HSE06 hybrid DFT gives Nb₃RuN₄ (space group P-3m1) a computed band gap of 0.00 eV.

DFT-LDA gives TaNbW₆ (space group Cmmm) a density of states within about 0.2 eV of the Fermi level of 0.406 states/eV per atom.

DFT (PBEsol) predicts that KLiF₂ (space group R-3m) has a formation energy of -2.64 eV/atom.

DFT (PBEsol) gives ZrTiZn (space group I4mm) an elastic Debye temperature of 323.1 K.